According to TASK on r²SCAN+rVV10 geometries, WS2 (2H polytype, P63/mmc) containing 7.7×10²⁰ P atoms per cm³ on 2.08% of its S lattice sites (layered bulk crystal, periodic neutral dopants, pristine r2SCAN+rVV10 cell, no SOC) (remark: not checked against measurements) has a calculated band gap of the undoped host of 1.374 eV.

At the r²SCAN level, ceria in No. 225 (fluorite structure, (001)[110] shear, other stress components relaxed) shows a strain normal to the plane (at 21% shear strain) of 1.5 %.